First-principles data

Q: What does a mean-field microkinetic model on RPBE//rev-vdW-DF2 (worse than guessing on published processes) give for thermally activated ALD of Mo on molybdenum (110) with a MoO₂(2,4-pentanedionate)2 half-cycle followed by the CH₃CH₂OH half-cycle (doses: 10 Pa for 2 s then 100 Pa for 10 s, with 5 s purges, acac: acetylacetonate) (remark: this model missed its lab check; the model has no sink for the precursor's carbon, so any that stays limits growth; no growth of Mo, with solid Mo2C favoured; that may be false, as this functional puts deposition too far uphill)?
A: The net Mo deposition per ALD cycle at 300 °C is 0.00 atoms/nm² and the net Mo deposition per ALD cycle at 400 °C is 0.00 atoms/nm².